1. dolomite-type CaSn(BO3)2: r²SCAN magnetic moment per atom 0.0 μB/atom
2. CaGe3Se4 (space group #6): r2SCAN+rVV10 magnetic moment per atom 0.0 μB/atom